Relaxed structures from a DFT study of an adatom of Au on free-standing monolayer BiOCl

They can include metastable forms and reference structures, such as a clean host or a free molecule. Learned potentials proposed many of the starting structures, and made any amorphous part.

A slab (AuBi50Cl50O50, net moment 1 μB), relaxed in HSE06:
151
Lattice="19.2772 0 0 0 19.2772 0 0 0 21" pbc="T T F"
Cl -0.001 0.003 7.425
Cl 3.844 0.01 7.412
Cl 7.695 0.01 7.399
Cl 11.583 0.011 7.399
Cl 15.434 0.009 7.413
Cl 0 3.848 7.425
Cl 3.844 3.844 7.412
Cl 7.695 3.845 7.399
Cl 11.583 3.845 7.399
Cl 15.436 3.844 7.413
Cl 0 7.684 7.381
Cl 3.848 7.686 7.379
Cl 7.708 7.699 7.38
Cl 11.57 7.698 7.381
Cl 15.43 7.685 7.379
Cl 0 11.566 7.367
Cl 3.856 11.566 7.37
Cl 7.712 11.566 7.377
Cl 11.565 11.566 7.378
Cl 15.421 11.566 7.371
Cl 0 15.447 7.381
Cl 3.849 15.446 7.379
Cl 7.708 15.434 7.381
Cl 11.569 15.434 7.381
Cl 15.427 15.445 7.379
Bi 1.92 1.928 8.826
Bi 5.772 1.928 8.807
Bi 9.638 1.928 8.791
Bi 13.504 1.928 8.807
Bi 17.356 1.929 8.828
Bi 1.951 5.801 8.77
Bi 5.801 5.794 8.782
Bi 9.639 5.783 8.789
Bi 13.475 5.794 8.782
Bi 17.324 5.802 8.77
Bi 1.934 9.646 8.766
Bi 5.792 9.642 8.777
Bi 9.639 9.64 8.78
Bi 13.486 9.643 8.777
Bi 17.344 9.647 8.766
Bi 1.933 13.488 8.766
Bi 5.792 13.491 8.777
Bi 9.639 13.492 8.78
Bi 13.486 13.491 8.777
Bi 17.344 13.488 8.766
Bi 1.953 17.332 8.771
Bi 5.802 17.34 8.781
Bi 9.639 17.35 8.788
Bi 13.476 17.339 8.781
Bi 17.326 17.334 8.771
O 9.639 0.003 10.048
O 9.639 3.853 10.048
O 0.001 5.806 10.024
O 3.863 5.782 10.05
O 7.712 5.783 10.044
O 11.565 5.783 10.044
O 15.414 5.782 10.05
O 1.935 7.717 10.028
O 5.785 7.714 10.036
O 9.639 7.711 10.039
O 13.493 7.714 10.036
O 17.343 7.717 10.028
O 0 9.644 10.02
O 3.857 9.643 10.028
O 7.712 9.639 10.035
O 11.566 9.639 10.035
O 15.42 9.643 10.028
O 1.929 11.566 10.023
O 5.787 11.566 10.031
O 9.639 11.566 10.034
O 13.491 11.566 10.031
O 17.348 11.567 10.023
O 0.001 13.489 10.02
O 3.858 13.49 10.028
O 7.712 13.494 10.035
O 11.565 13.494 10.035
O 15.42 13.49 10.028
O 1.936 15.416 10.028
O 5.785 15.418 10.036
O 9.639 15.422 10.039
O 13.492 15.418 10.036
O 17.342 15.415 10.029
O 0 17.327 10.024
O 7.712 17.35 10.044
O 11.565 17.349 10.044
O 15.413 17.35 10.05
O 0.001 1.927 10.116
O 3.837 1.928 10.096
O 7.708 1.928 10.052
O 11.569 1.928 10.052
O 15.44 1.928 10.097
O 1.929 3.858 10.084
O 5.778 3.861 10.06
O 13.499 3.862 10.06
O 17.349 3.858 10.085
O 3.864 17.351 10.05
O 1.929 19.275 10.084
O 5.779 19.271 10.061
O 13.499 19.271 10.06
O 17.349 19.274 10.085
Bi 0 3.965 11.249
Bi 0.001 19.169 11.248
Bi 7.722 0.003 11.311
Bi 11.555 0.003 11.311
Bi 3.901 3.898 11.306
Bi 7.721 3.853 11.311
Bi 11.555 3.852 11.311
Bi 15.375 3.899 11.307
Bi 0 7.747 11.29
Bi 3.856 7.73 11.293
Bi 7.713 7.715 11.296
Bi 11.564 7.716 11.296
Bi 15.421 7.731 11.293
Bi 0 11.567 11.279
Bi 3.86 11.567 11.285
Bi 7.714 11.566 11.294
Bi 11.564 11.567 11.294
Bi 15.418 11.567 11.285
Bi 0 15.387 11.29
Bi 3.856 15.403 11.293
Bi 7.714 15.418 11.295
Bi 11.564 15.417 11.295
Bi 15.422 15.404 11.293
Bi 3.903 19.235 11.307
Bi 15.375 19.235 11.306
Cl 5.814 1.928 12.71
Cl 9.639 1.928 12.707
Cl 13.464 1.928 12.711
Cl 1.916 5.81 12.701
Cl 5.778 5.783 12.705
Cl 9.639 5.784 12.701
Cl 13.503 5.782 12.705
Cl 17.366 5.811 12.702
Cl 1.922 9.64 12.686
Cl 5.779 9.642 12.69
Cl 9.639 9.64 12.692
Cl 13.5 9.642 12.69
Cl 17.356 9.64 12.685
Cl 1.922 13.492 12.686
Cl 5.779 13.49 12.69
Cl 9.639 13.492 12.692
Cl 13.499 13.489 12.691
Cl 17.357 13.492 12.686
Cl 1.914 17.322 12.702
Cl 9.639 17.349 12.701
Cl 17.363 17.32 12.702
Cl 5.776 17.351 12.705
Cl 13.501 17.35 12.705
Cl 2.28 1.927 13.478
Cl 16.993 1.927 13.466
Au -0.002 1.927 13.633

A slab (AuBi50Cl50O50, net moment 1 μB), relaxed in HSE06:
151
Lattice="19.2772 0 0 0 19.2772 0 0 0 21" pbc="T T F"
Cl -0.001 3.848 6.993
Cl 3.857 3.85 6.982
Cl 7.716 3.849 6.982
Cl 11.574 3.847 6.992
Cl 15.425 3.845 6.999
Cl 0 7.706 6.982
Cl 3.858 7.707 6.979
Cl 7.715 7.707 6.979
Cl 11.573 7.706 6.982
Cl 15.424 7.705 6.986
Cl 0 11.564 6.982
Cl 3.859 11.563 6.979
Cl 7.715 11.564 6.979
Cl 11.573 11.565 6.982
Cl 15.425 11.567 6.986
Cl 0 15.423 6.994
Cl 3.857 15.422 6.982
Cl 7.716 15.422 6.982
Cl 11.575 15.423 6.993
Cl 15.426 15.426 7
Cl 3.855 19.275 6.986
Cl 7.717 19.274 6.986
Cl 11.578 19.273 6.999
Cl 15.426 19.274 7.018
Cl 19.274 19.275 7
Bi 1.931 1.928 8.384
Bi 5.786 1.926 8.379
Bi 9.641 1.928 8.384
Bi 13.499 1.923 8.408
Bi 17.35 1.922 8.409
Bi 1.933 5.781 8.38
Bi 5.786 5.782 8.378
Bi 9.64 5.782 8.38
Bi 13.494 5.78 8.384
Bi 17.356 5.78 8.384
Bi 1.933 9.636 8.378
Bi 5.786 9.636 8.376
Bi 9.64 9.636 8.378
Bi 13.496 9.636 8.379
Bi 17.354 9.636 8.379
Bi 1.932 13.49 8.381
Bi 5.786 13.489 8.378
Bi 9.64 13.489 8.38
Bi 13.493 13.491 8.384
Bi 17.356 13.492 8.385
Bi 1.93 17.343 8.385
Bi 5.786 17.345 8.379
Bi 9.642 17.343 8.384
Bi 13.499 17.349 8.409
Bi 17.349 17.35 8.411
O 3.86 1.925 9.639
O 7.713 1.925 9.639
O 1.936 3.856 9.639
O 5.786 3.853 9.635
O 9.637 3.855 9.639
O 0.006 5.785 9.639
O 3.86 5.782 9.636
O 7.713 5.782 9.636
O 11.566 5.785 9.639
O 15.425 5.781 9.643
O 1.933 7.709 9.636
O 5.787 7.709 9.634
O 9.64 7.709 9.636
O 13.497 7.709 9.639
O 17.352 7.709 9.639
O 0.004 9.635 9.635
O 3.86 9.635 9.634
O 7.713 9.635 9.634
O 11.569 9.636 9.635
O 15.425 9.636 9.638
O 1.933 11.561 9.636
O 5.787 11.562 9.634
O 9.64 11.562 9.636
O 13.497 11.562 9.639
O 17.353 11.562 9.639
O 0.007 13.485 9.639
O 3.86 13.488 9.636
O 7.712 13.489 9.636
O 11.566 13.486 9.639
O 15.425 13.49 9.644
O 1.936 15.415 9.639
O 5.786 15.418 9.635
O 9.637 15.416 9.639
O 3.86 17.347 9.639
O 7.713 17.346 9.639
O 1.932 19.274 9.644
O 5.786 19.274 9.638
O 9.641 19.274 9.643
O 0.01 1.929 9.655
O 11.563 1.929 9.653
O 15.425 1.941 9.671
O 13.493 3.859 9.653
O 17.357 3.859 9.654
O 13.493 15.412 9.655
O 17.357 15.412 9.656
O 0.01 17.342 9.656
O 11.563 17.342 9.654
O 15.425 17.331 9.673
O 13.481 19.274 9.671
O 17.368 19.274 9.673
Bi 15.421 0 10.949
Bi 0.008 3.858 10.905
Bi 3.86 3.854 10.895
Bi 7.712 3.854 10.895
Bi 11.564 3.858 10.905
Bi 15.424 3.871 10.904
Bi 0.005 7.71 10.895
Bi 3.86 7.709 10.894
Bi 7.713 7.709 10.894
Bi 11.568 7.71 10.895
Bi 15.425 7.713 10.897
Bi 0.004 11.562 10.895
Bi 3.86 11.562 10.894
Bi 7.713 11.562 10.894
Bi 11.568 11.561 10.895
Bi 15.425 11.558 10.898
Bi 0.008 15.413 10.907
Bi 3.86 15.417 10.895
Bi 7.712 15.417 10.895
Bi 11.563 15.414 10.906
Bi 15.423 15.4 10.905
Bi 0.022 19.275 10.904
Bi 3.864 19.274 10.897
Bi 7.709 19.274 10.897
Bi 11.551 19.275 10.904
Cl 1.944 1.932 12.301
Cl 5.787 1.924 12.294
Cl 9.63 1.93 12.301
Cl 13.467 1.955 12.317
Cl 17.386 1.96 12.321
Cl 1.937 5.787 12.296
Cl 5.787 5.783 12.293
Cl 9.636 5.786 12.295
Cl 13.491 5.792 12.301
Cl 17.359 5.793 12.301
Cl 1.934 9.635 12.293
Cl 5.787 9.635 12.292
Cl 9.639 9.635 12.293
Cl 13.498 9.635 12.295
Cl 17.351 9.635 12.295
Cl 1.939 13.483 12.296
Cl 5.787 13.487 12.292
Cl 9.635 13.485 12.296
Cl 13.491 13.478 12.301
Cl 17.361 13.476 12.301
Cl 1.946 17.339 12.301
Cl 5.787 17.348 12.294
Cl 9.629 17.339 12.301
Cl 13.463 17.313 12.321
Cl 17.392 17.308 12.327
Au 15.483 19.215 14.021

A slab (AuBi50Cl50O50, charge -2, net moment 1 μB), relaxed in r2SCAN+rVV10:
151
Lattice="19.2536 0 0 0 19.2536 0 0 0 21" pbc="T T F"
Cl 0.041 0 6.806
Cl 3.848 0 6.784
Cl 7.706 0 6.784
Cl 11.513 0 6.806
Cl 0.016 3.866 6.807
Cl 3.851 3.852 6.772
Cl 7.702 3.852 6.772
Cl 11.538 3.866 6.806
Cl 15.404 3.89 6.806
Cl 0.002 7.702 6.772
Cl 3.854 7.704 6.757
Cl 7.699 7.704 6.757
Cl 11.551 7.701 6.772
Cl 15.403 7.698 6.784
Cl 3.854 11.55 6.757
Cl 7.699 11.549 6.757
Cl 0.002 11.552 6.772
Cl 11.551 11.552 6.772
Cl 15.403 11.556 6.784
Cl 0.016 15.388 6.807
Cl 3.852 15.401 6.771
Cl 7.702 15.401 6.772
Cl 11.538 15.388 6.807
Cl 15.403 15.363 6.806
Cl 15.403 0 6.866
Bi 1.902 1.93 8.192
Bi 5.777 1.925 8.187
Bi 9.652 1.93 8.193
Bi 1.931 5.781 8.18
Bi 5.777 5.778 8.181
Bi 9.622 5.781 8.18
Bi 13.474 5.752 8.193
Bi 17.333 5.752 8.192
Bi 1.928 9.627 8.18
Bi 5.777 9.627 8.175
Bi 9.625 9.627 8.181
Bi 13.478 9.627 8.187
Bi 17.328 9.627 8.187
Bi 1.931 13.472 8.18
Bi 5.777 13.475 8.18
Bi 9.622 13.472 8.18
Bi 13.474 13.502 8.193
Bi 17.333 13.502 8.192
Bi 1.902 17.323 8.192
Bi 5.777 17.328 8.187
Bi 9.652 17.324 8.193
Bi 13.535 1.869 8.333
Bi 17.272 1.869 8.334
Bi 13.535 17.385 8.334
Bi 17.272 17.385 8.334
O 5.777 0 9.449
O 5.777 3.853 9.44
O 3.859 5.784 9.444
O 7.694 5.784 9.444
O 1.933 7.71 9.444
O 5.777 7.706 9.437
O 9.62 7.709 9.444
O 0.003 9.627 9.44
O 3.856 9.627 9.437
O 7.697 9.627 9.437
O 11.55 9.627 9.44
O 15.403 9.627 9.449
O 1.933 11.544 9.444
O 5.777 11.547 9.437
O 9.62 11.544 9.444
O 3.86 13.47 9.444
O 7.694 13.47 9.444
O 5.777 15.401 9.44
O 1.927 0 9.454
O 9.626 0 9.454
O 13.392 0 9.541
O 17.415 0 9.541
O 3.853 1.928 9.453
O 7.701 1.928 9.453
O 0.032 1.95 9.509
O 11.522 1.95 9.51
O 15.403 2.011 9.541
O 1.938 3.87 9.456
O 9.615 3.87 9.456
O 13.454 3.882 9.51
O 17.354 3.882 9.509
O 0.02 5.788 9.456
O 11.533 5.788 9.456
O 15.404 5.777 9.454
O 13.476 7.703 9.453
O 17.331 7.703 9.453
O 13.476 11.551 9.453
O 17.331 11.551 9.453
O 0.02 13.465 9.456
O 11.533 13.465 9.456
O 15.403 13.476 9.454
O 1.938 15.383 9.456
O 9.615 15.384 9.456
O 13.453 15.372 9.51
O 17.353 15.372 9.509
O 15.403 17.243 9.542
O 0.032 17.303 9.509
O 3.853 17.326 9.453
O 7.701 17.326 9.453
O 11.522 17.303 9.51
Bi 0.033 0 10.729
Bi 3.854 0 10.71
Bi 7.7 0 10.71
Bi 11.521 0 10.729
Bi 3.858 3.85 10.71
Bi 7.696 3.85 10.71
Bi 0.032 3.882 10.726
Bi 11.521 3.882 10.727
Bi 15.403 3.882 10.729
Bi 0 7.708 10.71
Bi 3.854 7.704 10.703
Bi 7.7 7.704 10.703
Bi 11.554 7.708 10.71
Bi 15.403 7.704 10.71
Bi 0 11.546 10.71
Bi 3.854 11.55 10.703
Bi 7.7 11.55 10.703
Bi 11.554 11.546 10.71
Bi 15.403 11.55 10.71
Bi 0.032 15.371 10.726
Bi 3.858 15.404 10.71
Bi 7.696 15.404 10.71
Bi 11.521 15.371 10.727
Bi 15.404 15.371 10.729
Bi 15.405 0 11.589
Cl 5.777 1.928 12.127
Cl 1.951 5.801 12.136
Cl 5.777 5.788 12.126
Cl 9.602 5.801 12.136
Cl 1.938 9.627 12.126
Cl 5.777 9.627 12.123
Cl 9.616 9.627 12.126
Cl 13.475 9.627 12.127
Cl 17.332 9.627 12.127
Cl 1.951 13.453 12.136
Cl 5.777 13.466 12.126
Cl 9.602 13.452 12.136
Cl 5.777 17.325 12.127
Cl 1.98 1.956 12.154
Cl 9.573 1.956 12.154
Cl 13.44 1.964 12.177
Cl 17.368 1.964 12.177
Cl 13.448 5.831 12.154
Cl 17.36 5.83 12.154
Cl 13.447 13.423 12.154
Cl 17.36 13.423 12.154
Cl 1.98 17.298 12.154
Cl 9.573 17.297 12.154
Cl 13.439 17.29 12.177
Cl 17.368 17.289 12.177
Au 15.406 -0.001 14.243

A slab (AuBi50Cl50O50, net moment 1 μB), relaxed in r2SCAN+rVV10:
151
Lattice="19.2536 0 0 0 19.2536 0 0 0 21" pbc="T T F"
Cl 7.702 -0.002 6.995
Cl 11.556 3.849 7
Cl 3.855 3.855 6.994
Cl 7.704 3.853 6.997
Cl 15.396 3.85 7
Cl 19.247 3.857 6.989
Cl -0.001 7.702 6.995
Cl 3.852 7.704 6.997
Cl 7.705 7.705 6.999
Cl 11.553 7.705 7.003
Cl 15.397 7.703 7
Cl 3.848 11.557 6.999
Cl 7.704 11.552 7.003
Cl 11.559 11.558 7.007
Cl 15.405 11.566 7.015
Cl 19.245 11.565 7.009
Cl 3.851 15.396 7
Cl 7.703 15.397 7
Cl 11.566 15.403 7.015
Cl 15.405 15.406 7.024
Cl 19.236 15.398 7.012
Cl 3.858 19.249 6.989
Cl 11.565 19.245 7.01
Cl 15.395 19.238 7.012
Cl 19.25 19.251 7.002
Bi 1.922 1.921 8.386
Bi 5.774 1.926 8.381
Bi 9.626 1.924 8.387
Bi 13.474 1.925 8.391
Bi 17.335 1.931 8.379
Bi 1.927 5.774 8.381
Bi 5.776 5.776 8.383
Bi 9.626 5.776 8.387
Bi 13.475 5.776 8.387
Bi 17.327 5.776 8.383
Bi 1.924 9.625 8.387
Bi 5.776 9.626 8.387
Bi 9.626 9.627 8.39
Bi 13.476 9.627 8.393
Bi 17.329 9.624 8.387
Bi 1.926 13.473 8.392
Bi 5.776 13.476 8.386
Bi 9.627 13.477 8.393
Bi 13.472 13.473 8.407
Bi 17.325 13.479 8.412
Bi 1.93 17.334 8.381
Bi 5.777 17.327 8.383
Bi 9.625 17.33 8.388
Bi 13.482 17.325 8.412
Bi 17.317 17.315 8.394
O 5.775 0 9.644
O 9.619 0 9.649
O 17.328 0.006 9.646
O 3.853 1.93 9.648
O 7.699 1.927 9.649
O 19.247 1.949 9.633
O 1.93 3.852 9.648
O 5.776 3.853 9.648
O 17.32 3.854 9.649
O 0 5.775 9.644
O 3.853 5.776 9.648
O 1.927 7.699 9.648
O 0 9.619 9.649
O 0.006 17.328 9.647
O 3.855 17.32 9.649
O 1.95 19.247 9.633
O 13.478 0.002 9.668
O 11.552 1.928 9.651
O 15.405 1.921 9.662
O 9.626 3.85 9.652
O 13.479 3.85 9.654
O 7.702 5.777 9.65
O 11.551 5.774 9.654
O 15.399 5.778 9.652
O 5.777 7.702 9.65
O 9.627 7.702 9.653
O 13.474 7.701 9.655
O 17.327 7.699 9.651
O 3.849 9.626 9.651
O 7.701 9.627 9.652
O 11.551 9.629 9.659
O 15.403 9.622 9.655
O 17.328 11.543 9.657
O 1.927 11.552 9.651
O 5.773 11.551 9.654
O 9.628 11.551 9.659
O 13.476 11.55 9.664
O 0.002 13.479 9.667
O 3.85 13.479 9.654
O 7.701 13.474 9.655
O 11.55 13.476 9.664
O 15.4 13.477 9.683
O 1.921 15.406 9.662
O 5.778 15.399 9.652
O 9.622 15.403 9.655
O 13.477 15.4 9.683
O 17.331 15.415 9.691
O 7.699 17.327 9.651
O 11.543 17.328 9.658
O 15.414 17.331 9.691
Bi 3.846 0.001 10.911
Bi 7.697 0.001 10.914
Bi 15.403 0.01 10.919
Bi 0.003 3.846 10.911
Bi 11.549 3.849 10.917
Bi 3.852 3.851 10.914
Bi 7.699 3.85 10.917
Bi 15.403 3.858 10.918
Bi 0.001 7.696 10.914
Bi 3.85 7.699 10.916
Bi 7.7 7.7 10.917
Bi 11.551 7.699 10.922
Bi 15.403 7.698 10.92
Bi 3.849 11.549 10.916
Bi 11.547 11.549 10.924
Bi 15.408 11.538 10.932
Bi 19.249 11.545 10.929
Bi 7.699 11.552 10.922
Bi 0.01 15.4 10.92
Bi 3.857 15.403 10.919
Bi 7.698 15.403 10.919
Bi 11.539 15.41 10.932
Bi 11.548 19.25 10.93
Bi 19.22 19.221 10.931
Bi 15.375 15.373 10.968
Cl 1.919 1.919 12.299
Cl 5.777 1.93 12.301
Cl 9.62 1.929 12.305
Cl 13.484 1.914 12.308
Cl 17.343 1.942 12.316
Cl 1.928 5.777 12.301
Cl 5.777 5.778 12.303
Cl 9.626 5.775 12.304
Cl 13.477 5.775 12.306
Cl 17.324 5.778 12.303
Cl 1.928 9.621 12.305
Cl 5.774 9.626 12.304
Cl 9.626 9.626 12.307
Cl 13.477 9.621 12.312
Cl 17.333 9.619 12.307
Cl 17.353 13.412 12.28
Cl 1.913 13.488 12.308
Cl 5.774 13.477 12.306
Cl 9.62 13.474 12.312
Cl 13.498 13.497 12.321
Cl 1.944 17.343 12.316
Cl 5.778 17.325 12.303
Cl 9.618 17.332 12.307
Cl 13.407 17.352 12.282
Au 17.538 17.541 12.575
Cl 16.262 16.257 14.012

A slab (AuBi50Cl50O50, net moment 1 μB), relaxed in HSE06:
151
Lattice="19.2772 0 0 0 19.2772 0 0 0 21" pbc="T T F"
Cl 0 0.002 7.005
Cl 3.864 3.863 6.988
Cl 7.714 3.859 6.99
Cl 11.573 3.852 6.992
Cl 15.413 3.853 6.997
Cl 19.265 3.863 6.981
Cl -0.002 7.712 6.987
Cl 3.859 7.715 6.99
Cl 7.716 7.717 6.991
Cl 11.567 7.715 6.994
Cl 15.416 7.713 6.992
Cl 3.852 11.574 6.992
Cl 7.715 11.567 6.995
Cl 11.576 11.576 6.999
Cl 15.423 11.584 7.01
Cl 19.269 11.581 7.005
Cl 3.853 15.414 6.998
Cl 7.713 15.415 6.993
Cl 11.584 15.422 7.011
Cl 15.429 15.43 7.025
Cl 19.252 15.417 7.015
Cl 3.863 19.266 6.982
Cl 7.712 19.274 6.988
Cl 11.58 19.268 7.007
Cl 15.413 19.253 7.015
Bi 1.922 1.921 8.397
Bi 5.781 1.931 8.386
Bi 9.638 1.925 8.392
Bi 13.488 1.934 8.395
Bi 17.367 1.932 8.393
Bi 1.932 5.781 8.385
Bi 5.784 5.783 8.386
Bi 9.637 5.783 8.391
Bi 13.491 5.785 8.389
Bi 17.351 5.783 8.385
Bi 1.926 9.637 8.391
Bi 5.784 9.636 8.391
Bi 9.637 9.637 8.394
Bi 13.493 9.638 8.397
Bi 17.351 9.635 8.391
Bi 1.934 13.486 8.395
Bi 5.785 13.492 8.39
Bi 9.638 13.495 8.398
Bi 13.483 13.484 8.412
Bi 17.347 13.5 8.421
Bi 13.504 17.346 8.421
Bi 17.333 17.33 8.416
Bi 1.932 17.365 8.396
Bi 5.783 17.35 8.386
Bi 9.636 17.352 8.392
O 5.782 0 9.639
O 9.629 0 9.645
O 3.862 1.936 9.648
O 7.708 1.93 9.645
O 11.566 1.932 9.646
O 19.273 1.966 9.627
O 1.937 3.862 9.647
O 5.786 3.86 9.644
O 9.638 3.855 9.647
O 13.495 3.856 9.649
O 17.337 3.862 9.647
O 0 5.782 9.638
O 3.86 5.786 9.643
O 7.714 5.786 9.646
O 11.565 5.781 9.649
O 15.417 5.787 9.648
O 1.931 7.708 9.644
O 5.786 7.713 9.646
O 9.64 7.712 9.648
O 13.489 7.711 9.65
O 17.348 7.708 9.647
O 0.001 9.629 9.644
O 3.855 9.638 9.647
O 7.712 9.64 9.648
O 15.422 9.633 9.65
O 1.932 11.565 9.646
O 5.781 11.565 9.65
O 3.856 13.495 9.65
O 5.787 15.416 9.649
O 3.861 17.337 9.648
O 7.708 17.348 9.648
O 1.965 19.273 9.629
O 13.496 0.003 9.668
O 17.351 0.006 9.664
O 15.42 1.922 9.664
O 11.565 9.64 9.654
O 9.641 11.565 9.655
O 13.492 11.563 9.659
O 17.35 11.555 9.655
O 0.003 13.494 9.668
O 7.712 13.489 9.651
O 11.564 13.491 9.66
O 15.419 13.494 9.684
O 1.92 15.42 9.665
O 9.634 15.422 9.651
O 13.495 15.418 9.685
O 17.353 15.433 9.7
O 11.557 17.349 9.656
O 0.004 17.351 9.666
O 15.435 17.353 9.7
Bi 3.848 0.006 10.9
Bi 7.703 0.001 10.901
Bi 15.405 0.027 10.906
Bi 0.007 3.847 10.899
Bi 3.858 3.857 10.904
Bi 7.709 3.854 10.905
Bi 11.562 3.854 10.904
Bi 15.424 3.869 10.907
Bi 0.002 7.702 10.901
Bi 3.855 7.708 10.905
Bi 7.71 7.709 10.906
Bi 11.565 7.708 10.909
Bi 15.422 7.706 10.907
Bi 15.43 11.547 10.922
Bi 3.855 11.56 10.904
Bi 7.709 11.566 10.91
Bi 11.56 11.56 10.912
Bi 19.271 11.555 10.92
Bi 0.027 15.399 10.909
Bi 3.869 15.422 10.909
Bi 7.707 15.422 10.908
Bi 11.549 15.431 10.923
Bi 19.226 19.226 10.947
Bi 11.559 19.27 10.921
Bi 15.382 15.377 10.959
Cl 1.932 1.933 12.299
Cl 5.79 1.936 12.302
Cl 9.632 1.933 12.303
Cl 13.497 1.916 12.309
Cl 17.364 1.961 12.319
Cl 1.935 5.79 12.301
Cl 5.789 5.789 12.302
Cl 9.639 5.783 12.303
Cl 13.493 5.784 12.305
Cl 17.34 5.791 12.302
Cl 1.932 9.632 12.304
Cl 5.783 9.639 12.304
Cl 9.639 9.639 12.307
Cl 13.493 9.633 12.311
Cl 17.354 9.631 12.307
Cl 17.373 13.405 12.283
Cl 1.915 13.5 12.311
Cl 5.784 13.493 12.306
Cl 9.632 13.49 12.312
Cl 13.514 13.513 12.32
Cl 5.79 17.34 12.303
Cl 1.958 17.366 12.319
Cl 9.631 17.353 12.307
Cl 13.407 17.375 12.283
Au 17.622 17.632 12.721
Cl 16.294 16.273 14.019

A slab (AuBi50Cl50O50, charge +2, net moment 1 μB), relaxed in HSE06:
151
Lattice="19.2772 0 0 0 19.2772 0 0 0 21" pbc="T T F"
Cl 0 11.569 7.438
Cl 3.85 11.57 7.443
Cl 7.704 11.572 7.45
Cl 11.573 11.572 7.45
Cl 15.428 11.57 7.443
Cl 7.703 15.432 7.448
Cl 11.574 15.432 7.448
Cl 0 15.461 7.439
Cl 3.823 15.467 7.433
Cl 15.455 15.468 7.434
Cl 0 0.016 7.485
Cl 3.839 0.014 7.477
Cl 7.695 0.007 7.461
Cl 11.582 0.007 7.461
Cl 15.438 0.014 7.478
Cl 0 3.839 7.495
Cl 3.828 3.837 7.479
Cl 15.45 3.837 7.48
Cl 7.695 3.852 7.466
Cl 11.583 3.852 7.466
Cl 0 7.677 7.459
Cl 3.838 7.682 7.452
Cl 7.703 7.702 7.453
Cl 11.575 7.702 7.454
Cl 15.44 7.682 7.453
Bi 5.779 1.931 8.839
Bi 9.639 1.932 8.827
Bi 13.499 1.931 8.84
Bi 1.953 5.81 8.814
Bi 5.806 5.798 8.823
Bi 9.639 5.785 8.828
Bi 13.472 5.798 8.823
Bi 17.325 5.81 8.815
Bi 1.934 9.645 8.815
Bi 5.791 9.643 8.823
Bi 9.639 9.641 8.826
Bi 13.486 9.643 8.823
Bi 17.344 9.645 8.815
Bi 1.934 13.475 8.804
Bi 5.801 13.484 8.817
Bi 9.639 13.495 8.82
Bi 13.477 13.484 8.817
Bi 17.344 13.475 8.804
Bi 1.972 17.305 8.774
Bi 5.81 17.347 8.814
Bi 9.639 17.35 8.822
Bi 13.467 17.347 8.814
Bi 17.305 17.305 8.775
Bi 1.929 1.944 8.85
Bi 17.349 1.944 8.851
O 1.901 0.01 10.139
O 9.639 0.002 10.089
O 17.377 0.01 10.139
O 3.839 1.922 10.13
O 7.711 1.931 10.096
O 11.566 1.93 10.096
O 15.438 1.922 10.131
O 1.909 3.847 10.132
O 17.369 3.847 10.133
O 5.778 3.861 10.105
O 9.639 3.857 10.094
O 13.5 3.861 10.105
O 0 5.8 10.093
O 3.857 5.777 10.098
O 7.711 5.785 10.092
O 11.567 5.785 10.092
O 15.42 5.777 10.099
O 1.932 7.717 10.083
O 5.781 7.713 10.087
O 9.639 7.714 10.09
O 13.497 7.713 10.087
O 17.346 7.717 10.084
O 0 9.646 10.077
O 3.856 9.643 10.083
O 7.71 9.642 10.086
O 11.568 9.642 10.086
O 15.421 9.643 10.083
O 1.93 11.57 10.074
O 5.782 11.571 10.079
O 9.639 11.57 10.086
O 13.496 11.571 10.08
O 17.347 11.57 10.074
O 0 13.488 10.067
O 3.854 13.501 10.076
O 7.707 13.498 10.08
O 11.57 13.498 10.08
O 15.424 13.501 10.076
O 1.926 15.425 10.063
O 5.775 15.423 10.082
O 9.639 15.421 10.086
O 13.503 15.424 10.082
O 17.352 15.425 10.063
O 0 17.346 10.053
O 7.713 17.348 10.086
O 11.565 17.348 10.086
O 3.854 17.361 10.082
O 15.423 17.361 10.083
O 5.789 19.272 10.099
O 13.488 19.272 10.099
O 0.001 1.891 10.162
Bi 0.001 19.159 11.205
Bi 3.911 3.901 11.348
Bi 15.367 3.901 11.349
Bi 0.001 3.99 11.311
Bi 3.86 7.733 11.349
Bi 7.715 7.716 11.35
Bi 11.562 7.716 11.35
Bi 15.418 7.733 11.349
Bi 0 11.566 11.338
Bi 3.861 11.566 11.342
Bi 7.716 11.567 11.348
Bi 11.562 11.567 11.348
Bi 15.417 11.566 11.342
Bi 0 15.366 11.331
Bi 3.872 15.396 11.322
Bi 7.718 15.421 11.346
Bi 11.559 15.421 11.346
Bi 15.406 15.397 11.323
Bi 7.73 0.005 11.357
Bi 11.547 0.005 11.357
Bi 7.726 3.854 11.36
Bi 11.551 3.854 11.36
Bi 0 7.759 11.354
Bi 3.928 19.24 11.355
Bi 15.35 19.241 11.356
Cl 5.794 1.916 12.737
Cl 9.638 1.927 12.734
Cl 13.481 1.916 12.738
Cl 1.901 5.784 12.741
Cl 5.764 5.77 12.733
Cl 9.639 5.784 12.727
Cl 13.513 5.77 12.733
Cl 17.377 5.784 12.741
Cl 1.921 9.645 12.721
Cl 5.771 9.647 12.719
Cl 9.639 9.648 12.719
Cl 13.506 9.647 12.719
Cl 17.357 9.645 12.721
Cl 1.907 13.516 12.713
Cl 5.757 13.513 12.714
Cl 9.639 13.5 12.717
Cl 13.52 13.513 12.715
Cl 17.37 13.516 12.713
Cl 9.638 17.345 12.726
Cl 1.804 17.448 12.723
Cl 5.76 17.363 12.731
Cl 13.517 17.363 12.732
Cl 17.473 17.448 12.723
Cl 2.266 1.815 13.469
Cl 17.002 1.813 13.472
Au 19.272 1.679 13.567
